DFT results

delafossite ScAgO2 (R-3m), (11-20) surface, 8.0 Å film
functional: MACE-MPA-0 (machine-learned potential)
surface formation energy: 0.98 J/m²

AuAgSn2 (P21/m), (001) surface, 21.1 Å film
functional: PET-MAD-S 1.6 (machine-learned potential)
surface formation energy: 0.50 J/m²

tetragonal HfAsP (P4/nmm, tetragonal), (100) facet, film 14.3 angstroms in thickness
functional: r²SCAN
surface formation energy: 1.42 J/m²

hexagonal Al3PdIr2Zr3 (P-62m, hexagonal), (10-10) facet, film 6.2 angstroms in thickness
functional: GGA-PBEsol
surface formation energy: 2.31 J/m²